Calculated properties

Compound & Space group & Functional & Result \\
\hline
W2AlB2 & P4/mbm & r²SCAN & lowest plasmon 23.45 eV; width of hyperbolic range 0.00 eV \\
RbBaFeH6 & F-43m & HSE & calculated band gap 3.28 eV \\